{"formula": "Al2O3", "sg": "R3m", "case": "-3% biaxial strain in the (0001) plane, other dimensions held", "xc": "PBE0@PBE", "calculated smallest direct gap [eV]": 7.113, "expt.": "unstrained Al2O3 (α, R-3c): band gap 8.7 eV (single crystal)"}